First-principles data

| Formula | Symmetry | Case | Method | Remark | Result | measured |
|---|---|---|---|---|---|---|
| AlSiTe | R$\bar{3}$m | - | PBEsol on HSE06 bands + spin-orbit coupling | - | electron mobility averaged over all directions at 300 K 49.83 cm²/Vs; μ$_{e}$ in the basal plane at 300 K 47.59 cm²/Vs; μ$_{e}$ along c at 300 K 54.31 cm²/Vs; 300 K hole mobility μ$_{p}$, avg. over crystal directions 316.9 cm²/Vs; μ$_{h}$ in the basal plane at 300 K 144.8 cm²/Vs; μ$_{h}$ (∥ c, 300 K) 661.1 cm²/Vs | - |
| HfSnS4 | P3m1 | - | PBEsol on HSE06 bands + spin-orbit coupling | - | electron mobility averaged over all directions at 300 K 27.68 cm²/Vs; μ$_{e}$ in the basal plane at 300 K 40.56 cm²/Vs; μ$_{e}$ along c at 300 K 1.922 cm²/Vs; 300 K electron mobility averaged within the strain plane 40.56 cm²/Vs; electron mobility μ$_{⊥}$ (perpendicular to the strained plane, T = 300 K) 1.922 cm²/Vs; 300 K hole mobility μ$_{p}$, avg. over crystal directions 26.06 cm²/Vs | - |
| ordered In$_{0.5}$Ga$_{0.5}$N | P3m1 | - | PBEsol on HSE06 bands + spin-orbit coupling | - | electron mobility averaged over all directions at 300 K 1913 cm²/Vs; μ$_{e}$ in the basal plane at 300 K 1801 cm²/Vs; μ$_{e}$ along c at 300 K 2136 cm²/Vs; μ$_{n}$ (∥ stress, 300 K) 2136 cm²/Vs; electron mobility μ$_{e}$ at 300 K averaged over directions normal to the stress axis 1801 cm²/Vs; 300 K hole mobility μ$_{p}$, avg. over crystal directions 49.96 cm²/Vs | - |
| LiZrPdGa | F$\bar{4}$3m | - | PBEsol on HSE06 bands + spin-orbit coupling | - | electron mobility averaged over all directions at 300 K 61.59 cm²/Vs; 300 K hole mobility μ$_{p}$, avg. over crystal directions 96.44 cm²/Vs | - |
| Ga$_{2}$SSe$_{2}$ | Imm2 | (001)-plane biaxial strain: +2% | PBEsol on HSE06 bands + spin-orbit coupling | - | electron mobility averaged over all directions at 300 K 337.3 cm²/Vs; 300 K electron mobility averaged within the strain plane 339.1 cm²/Vs; electron mobility μ$_{⊥}$ (perpendicular to the strained plane, T = 300 K) 333.7 cm²/Vs; 300 K hole mobility μ$_{p}$, avg. over crystal directions 12.01 cm²/Vs; ⟨μ$_{h}$⟩ in the strained plane (300 K) 13.14 cm²/Vs; hole mobility μ$_{⊥}$ at 300 K (perpendicular to the strain plane) 9.743 cm²/Vs | - |
| SrPbSe2 | P4/mmm | - | PBEsol on HSE06 bands + spin-orbit coupling | - | electron mobility averaged over all directions at 300 K 359.2 cm²/Vs; μ$_{e}$ in the basal plane at 300 K 366.4 cm²/Vs; μ$_{e}$ along c at 300 K 344.8 cm²/Vs; 300 K hole mobility μ$_{p}$, avg. over crystal directions 263.5 cm²/Vs; μ$_{h}$ in the basal plane at 300 K 273.3 cm²/Vs; μ$_{h}$ (∥ c, 300 K) 243.9 cm²/Vs | - |
| InAl$_{2}$P$_{2}$Bi | I$\bar{4}$m2 | - | PBEsol on HSE06 bands + spin-orbit coupling | - | electron mobility averaged over all directions at 300 K 2712 cm²/Vs; μ$_{e}$ in the basal plane at 300 K 3005 cm²/Vs; μ$_{e}$ along c at 300 K 2126 cm²/Vs; 300 K hole mobility μ$_{p}$, avg. over crystal directions 1390 cm²/Vs; μ$_{h}$ in the basal plane at 300 K 1845 cm²/Vs; μ$_{h}$ (∥ c, 300 K) 480.0 cm²/Vs | - |
| LiSnN | P6$_{3}$mc | - | PBEsol on HSE06 bands + spin-orbit coupling | - | electron mobility averaged over all directions at 300 K 135.6 cm²/Vs; μ$_{e}$ in the basal plane at 300 K 154.1 cm²/Vs; μ$_{e}$ along c at 300 K 98.56 cm²/Vs; 300 K hole mobility μ$_{p}$, avg. over crystal directions 185.6 cm²/Vs; μ$_{h}$ in the basal plane at 300 K 190.6 cm²/Vs; μ$_{h}$ (∥ c, 300 K) 175.5 cm²/Vs | - |
| Zn3S2Se | I-4m2 | - | PBEsol on HSE06 bands + spin-orbit coupling | doubtful | electron mobility averaged over all directions at 300 K 501.3 cm²/Vs; μ$_{e}$ in the basal plane at 300 K 502.3 cm²/Vs; μ$_{e}$ along c at 300 K 499.2 cm²/Vs; 300 K electron mobility averaged within the strain plane 500.8 cm²/Vs; electron mobility μ$_{⊥}$ (perpendicular to the strained plane, T = 300 K) 502.3 cm²/Vs; 300 K hole mobility μ$_{p}$, avg. over crystal directions 57.72 cm²/Vs | - |
| TiSi$_{2}$C$_{3}$ | I$\bar{4}$m2 | under uniaxial strain of +0.75% in the [001] direction | PBEsol on HSE06 bands + spin-orbit coupling | - | electron mobility averaged over all directions at 300 K 66.65 cm²/Vs; μ$_{n}$ (∥ stress, 300 K) 10.52 cm²/Vs; electron mobility μ$_{e}$ at 300 K averaged over directions normal to the stress axis 94.72 cm²/Vs | - |
| rock-salt MgO | - | under uniaxial strain of +1% in the [001] direction | PBEsol on HSE06 bands + spin-orbit coupling | - | electron mobility averaged over all directions at 300 K 307.1 cm²/Vs; μ$_{n}$ (∥ stress, 300 K) 301.9 cm²/Vs; electron mobility μ$_{e}$ at 300 K averaged over directions normal to the stress axis 309.7 cm²/Vs | unstrained MgO (rocksalt, Fm-3m): electron mobility 10 cm²/(V s) (300 K, Hall mobility) |
| ordered Mg$_{0.5}$Zn$_{0.5}$O | P$\bar{4}$m2 | - | PBEsol on HSE06 bands + spin-orbit coupling | - | electron mobility averaged over all directions at 300 K 217.4 cm²/Vs; μ$_{e}$ in the basal plane at 300 K 218.1 cm²/Vs; μ$_{e}$ along c at 300 K 215.8 cm²/Vs; μ$_{n}$ (∥ stress, 300 K) 215.8 cm²/Vs; electron mobility μ$_{e}$ at 300 K averaged over directions normal to the stress axis 218.1 cm²/Vs | - |